Computed values

formula; case; theory; remark; common logarithm of the reaction equilibrium constant at 25 °C
Hf(OH)4(H2O)2 + C6H8O7 = Hf(C6H5O7)(OH)(H2O)3 + 2 H2O (aqueous); ligand, in any protonation state: citrate; ωB97M-V/C-PCM//B3LYP-D4 with no outer waters; not checked against measurements, and ωB97M-V/SMD's mean absolute error on binding constants is 8.1 log units; 10.3
the aqueous equilibrium [AsO2(OH)2]⁻ + C4H6O6 ⇌ [As(C4H3O6)(OH)3]⁻ + H2O; ligand, in any protonation state: L-tartrate; r²SCAN-D4/SMD//B3LYP-D4 with no outer waters; not checked against measurements, and ωB97M-V/SMD's mean absolute error on binding constants is 8.1 log units; 5.9